DFT results

Fe4Al3 in I4/mmm, +3% uniaxial strain along [001]; HSE06; magnetization M: 1.55 Bohr magnetons per atom
In2Ga2PAs3 in P3m1, uniaxial [0001] strain of +3.6%; r²SCAN (remark: without LO-TO splitting); highest phonon wavenumber at q = 0 (without LO–TO splitting): 312 cm-1
In4AsBi3 in P-43m, on the lattice of Ga4AsBi3; OFR2; density of electronic states g(E) within roughly 0.2 eV on either side of the Fermi level: 0.018 states/eV per atom
BaSr2CaO4 in Cmmm, -2.4% (001) biaxial strain; r²SCAN (remark: without LO-TO splitting); highest phonon wavenumber at q = 0 (without LO–TO splitting): 450 cm-1
Fr2MnI6 in Fm-3m; r²SCAN; Γ-point frequency of the computational cell's topmost phonon branch: 200.9 cm-1; largest local magnetic moment (spin contribution): 3.720 Bohr magnetons
SrMg2Cu2 in I4/mmm; HSE06; atomic volume: 22.9 Å³/atom
NiPtTe10 in C2/m; PBEsol; polycrystalline P-wave velocity: 3.130 km s⁻¹; transverse acoustic velocity vT in polycrystalline form: 1.750 km s⁻¹; θD from elastic constants: 192.1 K
SrCaSbI in R3m; r²SCAN; E_f: -1.58 eV per atom
Ba4Co2Ag2CN in I4/mmm; HISS; computed bandgap energy: 0.00 eV
ScPtRhZn in I-4m2; RPA@r2SCAN; E_f: -0.92 eV per atom
2H-tungsten ditelluride, uniaxial [0001] strain of +1%; r2SCAN+rVV10; atomic volume: 26.1 Å³/atom
LiLaPtSn in F-43m; sX-LDA; computed bandgap energy: 0.32 eV
Ti2Ru in I4/mmm; HSE06; density of electronic states g(E) within roughly 0.2 eV on either side of the Fermi level: 0.759 states/eV per atom; average vF: 3.821 10⁵ m/s
Cu3ScAl2O6 in C2/m; r²SCAN; electron band mass: 0.70 m0
LaRu2Si2N in I4/mmm, uniaxial [110] strain of -3%; HSE06; lowest optical-branch frequency at the BZ center (negative for an imaginary mode): 63.54 cm-1
Pb2ZnSnTe4 in R-3m, fixed Pb2CdSnTe4 cell; r²SCAN; computed bandgap energy: 0.00 eV